Formula & Symmetry & Case & lab value & Functional & Remark & Result \\
\hline
rhombohedral SrHgO$_{2}$ & R$\bar{3}$m & neutral Hg vacancy (VHg), simulation box of 28 atoms & - & mTASK & - & total magnetization of the cell 2 μ_B; max. atomic spin moment m$_{s}$ 0.772 μ_B \\
rhombohedral La$_{3}$Y$_{3}$ScSe$_{8}$ & R$\bar{3}$m & neutral Y vacancy (VY), relative to the pure elements, supercell of 30 atoms & - & AM05 & doubtful: it includes the strain energy of another functional's geometry & energy of formation 2.06 eV \\
WMnAl$_2$O$_8$ & Cmmm & neutral Mn on the Al site (Mn$_\text{Al}$), 48-atom cell, from the pure elements & - & GGA-PBEsol & - & energy of formation 3.16 eV \\
monoclinic YInSe$_{3}$(100) slab & P2$_{1}$/m & t$_{film}$ = 13.9 Å & - & r²SCAN & - & average nearest-neighbor distance 2.641 angstrom; separation of the film's two opposite outermost atomic planes 12.03 angstrom; minimum interatomic distance 2.518 angstrom \\
rhombohedral RhCo$_{3}$Sb$_{12}$ & R$\bar{3}$ & neutral Sb-on-Co antisite (SbCo), relative to the pure elements, supercell of 32 atoms & - & MACE-MPA-0 (machine-learned potential) & - & energy of formation 3.10 eV \\
ThFr$_2$I$_6$ (10$\bar{1}$0) surface & P$\bar{3}$m1 & 14.5 Å film & - & GGA-PBEsol & - & E$_{surf}$ 0.07 J m⁻² \\
tetragonal Mn$_{2}$CoAl(110) slab & P4mm & t$_{film}$ = 4.0 Å & - & r²SCAN & - & density of electronic states g(E) within roughly 0.2 eV on either side of the Fermi level 0.559 states/eV per atom; max. atomic spin moment m$_{s}$ 3.829 μ_B \\
trigonal KMnSbI$_{6}$(11$\bar{2}$0) slab & P312 & t$_{film}$ = 3.8 Å & - & r²SCAN & - & net magnetization 0.56 μB/atom \\
BaPtSnGe2 & I4mm & - & - & r²SCAN & - & lattice parameter along the a axis 4.727 angstrom; lattice parameter c 10.51 angstrom \\
rhombohedral ScPd$_{4}$Ga$_{2}$Al(10$\bar{1}$0) slab & R$\bar{3}$m & t$_{film}$ = 3.8 Å & - & r²SCAN & - & electron work function 3.93 eV \\
orthorhombic MgHfZrIn & Pmmm & - & - & rVV10 & - & calculated energy band gap 0.00 eV \\
rhombohedral ordered In$_{0.25}$Ga$_{0.75}$S & R3m & neutral Ga self-interstitial ($\mathrm{Ga_{i}}$), simulation box of 32 atoms & - & r2SCAN+D3(BJ) & - & greatest distance moved by any host atom 0.188 angstrom \\
tetragonal Sr$_{2}$Mg$_{5}$In$_{3}$ & P$\bar{4}$m2 & neutral In-on-Mg antisite (InMg) (site 4 of 4), simulation box of 30 atoms & - & GGA-PBEsol & - & density of electronic states g(E) within roughly 0.4 eV on either side of the Fermi level 0.485 states/eV per atom \\
tetragonal Sc$_{2}$IrPt(110) slab & P4/mmm & t$_{film}$ = 9.1 Å & - & N12 & - & electron work function 3.63 eV \\
orthorhombic ordered Al$_{0.5}$Ga$_{0.5}$ & Amm2 & Cd dopant on an Al site (CdAl) (next to 8 Al and 2 Ga), on 1 of 15 sublattice sites & - & OFR2 & - & density of electronic states g(E) within roughly 0.4 eV on either side of the Fermi level 0.369 states/eV per atom \\
rhombohedral YScAl$_{2}$N$_{4}$ & R3m & Zr dopant on an Y site (ZrY), on 1 of 4 sublattice sites & - & BLYP & doubtful: it includes the strain energy of another functional's geometry & substitutional energy -0.49 eV \\
Ta$_{4}$W & - & slab cut parallel to the (100) plane, ≈7-Å-thick layer, film plane {210} in the underlying cubic frame, outermost Ta exchanged for V & - & GGA-PBEsol & - & electron work function 4.10 eV \\
SrFe2ZrO6 & Pmn21 & - & - & rigid-ion Morse (force field) & not the ground state; without LO-TO splitting & highest optical phonon frequency at Γ 802 cm-1 \\
trigonal BaV$_{2}$CoO$_{8}$(10$\bar{1}$0) slab & P$\bar{3}$ & t$_{film}$ = 13.4 Å & - & HSE & - & net magnetization 0.08 μB/atom \\
L12 Pt$_{3}$Sn & Pm$\bar{3}$m & Cd dopant on a Pt site (CdPt), on 1 of 24 sublattice sites & - & GGA-PBEsol & - & density of electronic states g(E) within roughly 0.4 eV on either side of the Fermi level 0.323 states/eV per atom \\
monoclinic Na$_{2}$MnSnO$_{4}$ & P2/m & - & - & SOGGA & - & density of electronic states g(E) within roughly 0.4 eV on either side of the Fermi level 0.150 states/eV per atom; spin polarization around the Fermi energy 83.08 %; max. atomic spin moment m$_{s}$ 4.371 μ_B \\
fluorite CaF$_{2}$(311) slab & - & t$_{film}$ = 9.8 Å & CaF2 (Fm-3m): surface energy = 0.45 J/m² (298 K) & LDA & doubtful: it includes the strain energy of another functional's geometry & E$_{surf}$ 1.16 J m⁻² \\
hexagonal SrPt$_{2}$Zn$_{3}$ & P6/mmm & - & - & r²SCAN & - & density of electronic states g(E) within roughly 0.4 eV on either side of the Fermi level 0.346 states/eV per atom \\
tetragonal ZrMnFeP$_{2}$ & I$\bar{4}$m2 & Sc dopant on a Zr site (ScZr), on 1 of 5 sublattice sites & - & PBEsol+DMFT & - & max. long-lived d moment (PM state) 0.214 μ_B; largest unscreened (instantaneous) d-shell local moment 1.815 μ_B \\